{"compound": "amorphous SiO₂ after drying, with exposed, strained Si and a free OH coverage of 1.4 per nm²", "system": "reaction GeH4 → GeH3* + H* (with the H going to the surface's O, opening one of the surface's Si-O bonds), 1.45 nm² supercell", "method": "HSE06-D3(BJ)//r2SCAN+rVV10", "remark": "r2SCAN+rVV10 missed its lab check on barriers; one patch of a glass that a learned potential made; the slab has a lower form", "activation energy from the adsorbed state [eV]": 1.33, "transition-state energy relative to the separated reactants [eV]": 0.92}
{"compound": "H-terminated Si₀.₅Ge₀.₅(100)-(2×1) (one H per dimer atom)", "system": "reaction Ge-H* + PCl3 → Ge-Cl* + PHCl2, 1.22 nm² supercell", "method": "rev-vdW-DF2//r2SCAN+rVV10", "remark": "r2SCAN+rVV10 missed its lab check on barriers; a lower path may exist; one random arrangement of the alloy", "activation energy from the adsorbed state [eV]": 1.08, "transition-state energy relative to the separated reactants [eV]": 0.76}
{"compound": "(2×1) Ge(100) with one fluorine atom chemisorbed on each atom of the surface dimers", "system": "etch step (*Ge)2GeF2 + HF(g) → (*Ge)GeF3 + *GeH (HF breaking the Ge-Ge back bond; once the site has reacted with 1 F2), 1.28 nm² surface cell", "method": "rev-vdW-DF2//r2SCAN+rVV10", "remark": "r2SCAN+rVV10 missed its lab check on barriers", "activation barrier relative to the adsorbed reactants [eV]": 1.47, "transition-state energy relative to the separated reactants [eV]": 1.01, "reverse activation energy [eV]": 0.89}
{"compound": "bare amorphous HfO₂ surface", "system": "ligand transfer O* + NbCl5 → O-NbCl4* + Cl*, which hands Cl to a top Hf atom (originally bonded to 5 O), 1.19 nm² surface cell", "method": "r2SCAN+rVV10", "remark": "not checked against measurements; no saddle was found; one patch of a glass that a learned potential made; the barrier from the intact adsorbed state is unknown", "activation barrier from the start of the path [eV]": 0.00}